Computed values

Au2InGa3 [P-1] was studied in r2SCAN, where its DOS(E<sub>F</sub>) (with SOC) equals 0.32 per eV per atom.